{"formula": "InGaZnO₄ (amorphous, quench rate = 270 K/ps)", "case": "Ga atom (neighbours O at 1.85, 1.86, 1.86 and 1.93 Å; nearest metal In at 3.05 Å; 2.41 Å from the defect) at an O vacancy (charge +2; the missing O was bonded to 1 In and 2 Ga; nearest metals Ga at 2.1 Å, In at 2.2 Å, Ga at 2.4 Å, Zn at 3.0 Å and Ga at 3.0 Å)", "xc": "LAK ΔSCF on r²SCAN geometries", "remark": "not checked against measurements; a learned potential made the glass; includes a lasting rearrangement of the glass; without the cell's charged background, about 0.2 eV higher per unit of positive charge", "core-level Ga 2p binding-energy shift (relative to its element's mean in the defect-free film) [eV]": 0.50}
{"formula": "amorphous In-Ga-Zn oxide (In:Ga:Zn = 4:2:3)", "case": "Ga atom (neighbours O at 1.80, 1.83, 1.87 and 1.91 Å; nearest metal In at 2.93 Å), defect-free, quenched sample 6", "xc": "r²SCAN ΔSCF", "remark": "not checked against measurements; a learned potential made the glass", "core-level Ga 2p binding-energy shift (relative to its element's mean in the defect-free film) [eV]": 0.11}
{"formula": "amorphous In-Ga-Zn oxide (In:Ga:Zn = 1:3:6)", "case": "Ga atom (neighbours O at 1.82, 1.89, 1.92, 2.03 and 2.05 Å; nearest metal Zn at 2.86 Å), defect-free, quenched sample 4", "xc": "HSE06 ΔSCF on r²SCAN geometries", "remark": "not checked against measurements; a learned potential made the glass", "core-level Ga 2p binding-energy shift (relative to its element's mean in the defect-free film) [eV]": -0.25}
{"formula": "wurtzite gallium(III) nitride", "sg": "P6₃mc", "case": "fluorine-for-nitrogen substitution next to interstitial hydrogen, charge +1, atom: Ga with 3 N at 1.89 to 1.91 Å and 1 F at 1.93 Å, 1.9 Å from the defect", "xc": "HSE06 ΔSCF on r²SCAN geometries", "remark": "such values missed their lab check, which had only other elements", "core-level Ga 2p binding-energy shift (relative to the perfect crystal) [eV]": 1.04}
{"formula": "amorphous 3:1:1 indium-gallium-zinc oxide", "case": "metal with a share of the trapped electrons at an O vacancy (charge 0)", "xc": "HSE06 ΔSCF on r²SCAN geometries", "remark": "not checked against measurements; a learned potential made the glass; some sites may ionize in a larger cell", "core-level Ga 2p binding-energy shift (relative to its element's mean in the defect-free film, mean over 6 sites where that is Ga) [eV]": -0.22, "core-level Ga 2p binding-energy shift (relative to its element's mean in the defect-free film, lowest of 6 sites where that is Ga) [eV]": -0.51, "core-level Ga 2p binding-energy shift (relative to its element's mean in the defect-free film, highest of 6 sites where that is Ga) [eV]": 0.39, "scatter (1σ) of the core-level Ga 2p binding-energy shift (over 6 sites where that is Ga) [eV]": 0.36}
{"formula": "Si₃N₄/GaN stack with interfaces on the polar GaN faces", "case": "Ga atom (bonded to 3 N at 1.90 to 1.93 Å; 1.9 Å from the defect's centre; 0.8 Å into the GaN from the interface at the Ga face (0001) of GaN) at an N vacancy (charge +1; 1.4 Å into the GaN from the interface at the Ga face (0001) of GaN) in a stack", "xc": "r²SCAN ΔSCF on HSE06 geometries", "remark": "atoms' shifts narrowly missed their lab check; one small model of the interface", "core-level Ga 2p binding-energy shift (relative to the mean line inside the GaN without the defect) [eV]": 0.54}
{"formula": "amorphous ternary oxide containing gallium and zinc in a mole ratio of 5 to 1", "case": "metal atom (of those within 4 Å) whose 1s level changes most at an O vacancy (charge +2)", "xc": "LAK ΔSCF on r²SCAN geometries", "remark": "not checked against measurements; a learned potential made the glass; without the cell's charged background, about 0.2 eV higher per unit of positive charge; some sites include a lasting rearrangement of the glass", "core-level Ga 2p binding-energy shift (relative to its element's mean in the defect-free film, mean over 7 sites where that is Ga) [eV]": 0.65, "core-level Ga 2p binding-energy shift (relative to its element's mean in the defect-free film, lowest of 7 sites where that is Ga) [eV]": -0.21, "core-level Ga 2p binding-energy shift (relative to its element's mean in the defect-free film, highest of 7 sites where that is Ga) [eV]": 1.16}
{"formula": "amorphous In-Ga-Zn oxide (In:Ga:Zn = 2:3:1)", "case": "Ga atom (neighbours O at 1.87, 1.90, 1.91, 1.98 and 2.05 Å; nearest metal Zn at 2.66 Å), defect-free, quenched sample 2", "xc": "LAK ΔSCF on r²SCAN geometries", "remark": "not checked against measurements; a learned potential made the glass", "core-level Ga 2p binding-energy shift (relative to its element's mean in the defect-free film) [eV]": 0.24}
{"formula": "amorphous 1:3:2 indium-gallium-zinc oxide", "case": "Ga atom (neighbours O at 1.85, 1.88 and 1.89 Å; H at 1.58 Å; nearest metal Zn at 2.91 Å; 1.58 Å from the defect) at interstitial H (charge -1; as H on metal; nearest metals Ga at 1.6 Å, Ga at 2.5 Å, Zn at 2.8 Å, Zn at 2.9 Å and Zn at 3.4 Å)", "xc": "r²SCAN ΔSCF", "remark": "not checked against measurements; a learned potential made the glass; usually not the lowest form at this charge; includes a lasting rearrangement of the glass; without the cell's charged background, about 0.2 eV higher per unit of positive charge", "core-level Ga 2p binding-energy shift (relative to its element's mean in the defect-free film) [eV]": -0.52}
{"formula": "amorphous Al₂O₃/amorphous In₃GaZn₂O₈ heterostructure", "case": "Ga atom (bonded to 5 O at 1.91 to 2.12 Å; 1.0 Å into the amorphous In3GaZn2O8 from the interface) in a stack", "xc": "HSE06 ΔSCF", "remark": "atoms' shifts narrowly missed their lab check; one small model of the interface", "core-level Ga 2p binding-energy shift (relative to the mean line inside the amorphous In3GaZn2O8) [eV]": 0.39}
{"formula": "a-Ga₂O₃", "case": "Ga atom (neighbours O at 1.82, 1.89, 1.90, 2.04 and 2.16 Å; nearest metal Ga at 3.03 Å; 2.69 Å from the defect) at interstitial H (charge +1; as a hydroxyl; nearest metals Ga at 2.4 Å, Ga at 2.5 Å, Ga at 2.7 Å, Ga at 3.1 Å and Ga at 3.3 Å)", "xc": "r²SCAN ΔSCF", "remark": "not checked against measurements; a learned potential made the glass; includes a lasting rearrangement of the glass; without the cell's charged background, about 0.2 eV higher per unit of positive charge", "core-level Ga 2p binding-energy shift (relative to its element's mean in the defect-free film) [eV]": -0.16}
{"formula": "pseudomorphic GaP on Si(001)", "case": "Ga atom (bonded to 4 P at 2.36 Å; 8.2 Å into the GaP from the interface) in a stack", "xc": "r²SCAN ΔSCF on HSE06 geometries", "remark": "atoms' shifts narrowly missed their lab check; one small model of the interface", "core-level Ga 2p binding-energy shift (relative to the mean line inside the GaP) [eV]": 0.00}
{"formula": "amorphous ternary oxide containing indium and gallium in a mole ratio of 1 to 1", "case": "Ga atom (with a share of the trapped electrons; neighbours O at 1.82, 1.86 and 1.90 Å; nearest metal In at 2.60 Å; 4.5 Å from the defect) at interstitial H (charge -1; as a hydroxyl; nearest metals Ga at 2.5 Å, In at 2.6 Å, In at 2.8 Å, In at 2.9 Å and In at 3.0 Å)", "xc": "HSE06 ΔSCF on r²SCAN geometries", "remark": "not checked against measurements; a learned potential made the glass; metals trap two of the electrons, and in HSE06 such forms are almost never as stable as charge +1; includes a lasting rearrangement of the glass; without the cell's charged background, about 0.2 eV higher per unit of positive charge", "core-level Ga 2p binding-energy shift (relative to its element's mean in the defect-free film) [eV]": -0.84}
{"formula": "amorphous ternary oxide containing gallium and zinc in a mole ratio of 1 to 1", "case": "Ga atom (neighbours O at 1.78, 1.84 and 1.85 Å; H at 1.67 Å; nearest metal Ga at 2.76 Å; 1.67 Å from the defect) at an O vacancy holding one H (charge +1; as H on metal; the missing O was bonded to 3 Ga; nearest metals Ga at 1.7 Å, Ga at 2.0 Å, Ga at 2.7 Å, Zn at 3.2 Å and Zn at 3.2 Å)", "xc": "HSE06 ΔSCF on r²SCAN geometries", "remark": "not checked against measurements; a learned potential made the glass; without the cell's charged background, about 0.2 eV higher per unit of positive charge", "core-level Ga 2p binding-energy shift (relative to its element's mean in the defect-free film) [eV]": 0.52}
{"formula": "coherently strained Al₀.₂₅Ga₀.₇₅N on GaN(0001)", "case": "Ga atom (bonded to 4 N at 1.93 to 1.95 Å; 2.4 Å from the defect's centre; 6.1 Å into the GaN from the interface at the Ga face (0001) of GaN) at interstitial H (charge +1; 5.4 Å into the GaN from the interface at the N face (000-1) of GaN) in a stack", "xc": "PBEsol ΔSCF on HSE06 geometries", "remark": "atoms' shifts narrowly missed their lab check; one small model of the interface; the alloy is an ordered stand-in", "core-level Ga 2p binding-energy shift (relative to the mean line inside the GaN without the defect) [eV]": 0.37, "initial-state part of the Ga 2p shift (relative to the mean line inside the GaN without the defect) [eV]": 0.35, "final-state (screening) part of the Ga 2p shift (relative to the mean line inside the GaN without the defect) [eV]": 0.02}
{"formula": "amorphous In-Ga-Zn oxide (In:Ga:Zn = 2:2:1)", "case": "Ga atom (neighbours O at 1.88, 1.91, 1.97 and 2.00 Å; H at 1.75 Å; nearest metal Zn at 2.71 Å; 1.75 Å from the defect) at interstitial H (charge -1; as H on metal; nearest metals Ga at 1.8 Å, Zn at 1.9 Å, In at 2.0 Å, Ga at 3.3 Å and Zn at 3.7 Å)", "xc": "r²SCAN ΔSCF", "remark": "not checked against measurements; a learned potential made the glass; usually not the lowest form at this charge; without the cell's charged background, about 0.2 eV higher per unit of positive charge", "core-level Ga 2p binding-energy shift (relative to its element's mean in the defect-free film) [eV]": 0.27}